DFT results

In3VNi2Se6 (space group P-62m) by HSE06 (remark: doubtful: the cell and its end members may not have kept one structure) → mixing enthalpy with respect to P-6m2 InVSe2 and P-6m2 InNiSe2 41.76 meV per atom